a-Si₃N₄ slab terminated by NH₂ (4.3 nm⁻²) and NH (4.3 nm⁻²), reaction [C2H3O2]* + HfCl4 → Cl* + [C2H3O2]HfCl3 at a full inhibitor layer of acetic acid (bound by AcOH + NH2* → C2H3O2* + NH3; 4.3 per nm²), 1.16 nm² supercell | ωB97M-V//r2SCAN+rVV10 (remark: not checked against measurements; its edge-sharing tetrahedra may be unusually reactive; one patch of a glass that a learned potential made; the slab has a lower form) | transition-state energy relative to the separated reactants 0.88 eV | transition-state energy relative to the adsorbed state 2.83 eV | reaction energy from the separated reactants to the adsorbed products -0.65 eV | overall energy change of reaction from isolated reactants to isolated products 0.21 eV